Rh₂PtGa₃ [P3̄m1] was studied in r2SCAN meta-GGA, where its site moments (Pt) equals 0.08 μB.
Y₆PuO₁₂ [R3̄] was studied in r2SCAN meta-GGA, where its site moments (Pu) equals 2.05 μB.
K3Na8Fe(NO3)2(SO4)6·6H2O [R-3] was studied in r2SCAN+U+rVV10, where its site moments (Fe) equals 4.05 μB.
Within r2SCAN meta-GGA, ThCr2Si2-type SrCo₂P₂ is found to have a site moments (Co) of 0.57 μB.
K₄ScPu₃Te₈ [R3̄m] was studied in r2SCAN+rVV10, where its site moments (Pu) equals 4.97 μB.
Within r2SCAN meta-GGA, CeYO₂Se [Cm] is found to have a site moments (Ce) of 0.93 μB.
K₂Cu(C₂O₄)₂·4H₂O [P2₁/c] was studied in r2SCAN+U+rVV10, where its site moments (Cu) equals 0.70 μB.
LiPtTeO6 [P-31c] was studied in r2SCAN meta-GGA, where its site moments (Pt) equals 0.24 μB and its site moments (O) equals 0.11 μB.
Within r2SCAN meta-GGA, FeZn₃ [Pm3̄m] is found to have a site moments (Fe) of 2.55 μB and a site moments (Zn) of -0.06 μB.
MgNiPt₂ [I4/mmm] was studied in r2SCAN meta-GGA, where its site moments (Ni) equals 1.06 μB and its site moments (Pt) equals 0.19 μB.
FePt₅ [C2/m] was studied in r2SCAN meta-GGA, where its site moments (Fe) equals 3.49 μB.
Within r2SCAN+U, RbPuSnBr₆ [P312] is found to have a site moments (Pu) of 4.81 μB.
Within r2SCAN+rVV10, K3CeAc2Se6 [C2/m] is found to have a site moments (Ce) of 1.02 μB.
Within r2SCAN meta-GGA, LiGd₂IrO₆ [P2₁/c] is found to have a site moments (Gd) of 6.84 μB and a site moments (Ir) of -0.81 μB.
Within r2SCAN meta-GGA, Ba₂Mg₂Ag [C2/c] is found to have a site moments (Ba) of 0.07 μB.
RaPuF₆ [R3̄m] was studied in r2SCAN+U, where its site moments (Pu) equals 3.51 μB.
Within r2SCAN+rVV10, C10H10Cl2CoN2O2 [C2/c] is found to have a site moments (Co) of 2.40 μB, a site moments (O) of 0.05 μB and a site moments (Cl) of 0.05 μB.
Within r2SCAN meta-GGA, La₂YGa [Cmcm] is found to have a site moments (La) of 0.12 μB.
Within r2SCAN+U+rVV10, Cs₂AgNiCl₆ [I4/mmm] is found to have a site moments (Ag) of -0.28 μB and a site moments (Ni) of 1.56 μB.
Within r2SCAN meta-GGA, CoMnCr₂Se₆ [R3] is found to have a site moments (Co) of 0.75 μB and a site moments (Mn) of 3.80 μB.
Within r2SCAN+rVV10, C₁₄H₁₆CuN₆S₂ [Cmc2₁] is found to have a site moments (Cu) of 0.65 μB.
V₁₂FeSn₃ [Pmmm] was studied in r2SCAN meta-GGA, where its site moments (Fe) equals -2.07 μB.
BaSrIn [C2/m] was studied in r2SCAN meta-GGA, where its site moments (In) equals 0.05 μB.
Mn₂CrSe₆ [C2/m] was studied in r2SCAN+rVV10, where its site moments (Mn) equals 3.22 μB and its site moments (Cr) equals 2.77 μB.
RbEuCl₃ [R3c] was studied in r2SCAN+rVV10, where its site moments (Eu) equals 6.85 μB.
Within r2SCAN+U, CuUCl₅ [C2/c] is found to have a site moments (Cu) of -0.06 μB and a site moments (U) of 1.93 μB.
BaOsF₆ [R3̄] was studied in r2SCAN meta-GGA, where its site moments (Os) equals 1.03 μB and its site moments (F) equals 0.06 μB.
Within r2SCAN meta-GGA, Ti₆MnAs₂ [P6̄2m] is found to have a site moments (Mn) of 2.08 μB.
Within r2SCAN+U, TlCuGaF₆ [C2] is found to have a site moments (Cu) of 0.81 μB.
Within r2SCAN meta-GGA, Yb₂RhOsO₆ [C2/m] is found to have a site moments (Yb) of 0.56 μB and a site moments (Os) of 0.91 μB.
Within r2SCAN meta-GGA, NpRh₃Zn₂ [P3̄m1] is found to have a site moments (Np) of 3.04 μB.
Fr2CrI4 [I4/mmm] was studied in r2SCAN+U+rVV10, where its site moments (Cr) equals 3.84 μB.